First-principles data

Within r²SCAN, trigonal Sr2Ca3Mg4 in P-3m1 is found to have an interband contribution to ε_2 at 0.5 eV of 52, an interband contribution to ε_2 at 0.75 eV of 28, an interband contribution to ε_2 at 1 eV of 24, an interband contribution to ε_2 at 1.25 eV of 13, an interband contribution to ε_2 at 1.5 eV of 7.9 and an interband contribution to ε_2 at 2 eV of 6.8.
triclinic Na2HP3O9 in P-1 was studied in r²SCAN, where its heat of formation equals -2.24 eV per atom.
orthorhombic Ca2In2O5 in Ima2 was studied in r²SCAN, where its avg. Bader charge (Ca) equals 1.59 e, its avg. Bader charge (In) equals 1.86 e and its avg. Bader charge (O) equals -1.38 e.
rhombohedral RbGa(SeO3)(SeO4) in R-3m was studied in r²SCAN, where its hole effective mass m_h* in the (001) plane equals 1.8 m₀.